DFT results

compound, space group, system, theory, remark, result
Nb3VSe8, P3m1, "neutral Nb vacancy (site 3 of 3), 36-atom cell", PBE+D3(BJ), -, DOS within ~0.4 eV of E_F 0.645 states/eV per atom; spin polarization near the Fermi level -6.59 %; net spin magnetisation per cell 3.005 μ_B; maximum local spin moment 0.845 μ_B
orthorhombic Ti₂ZnSi, No. 47, -, PBEsol, -, DOS within ~0.4 eV of E_F 0.759 states/eV per atom
triclinic Ti₂NbN₃, No. 2, "neutral vacant Ti site (site 1 of 2), 24-atom cell", LDA, -, DOS within ~0.4 eV of E_F 0.374 states/eV per atom
Y2CO, R-3m, "Cl substituting for O, 1 in 7", LDA, "doubtful: the average over energy may be far from the value at the Fermi level itself, and can even change the other way", DOS within ~0.4 eV of E_F 0.116 states/eV per atom